DFT results

At the r2SCAN level, MgZn2P2 (space group P42/nmc) shows an E_form of -0.44 eV per atom. According to r2SCAN, YAlH3F9 (space group R3) has a magnetization M of 0.00 Bohr magnetons per atom. At the HSE06 level, WSeBr4 (space group P-1) shows a computed min. direct gap of 2.07 eV. At the r2SCAN+rVV10 level, MgBeC (space group P4/nmm) shows an E_form of 0.03 eV per atom. At the r2SCAN level, LiGeP (space group P63mc) shows an E_form of -0.35 eV per atom. At the r2SCAN level, NiCuSi (space group P63/mmc) shows a B_0 of 194 GPa. At the r2SCAN+D3 level, ullmannite-type BiIrS shows a density of 12.34 g/cm3 and an energy relative to competing phases of -54 meV per atom. Experimentally, BiIrS (P213) has a density of 12.41 g/cm³ (pyrite type, 298 K, ordered, X-ray density). At the HSE06 level, ordered Cs0.2Rb0.8F (space group C2/m) shows a computed min. direct gap of 7.80 eV.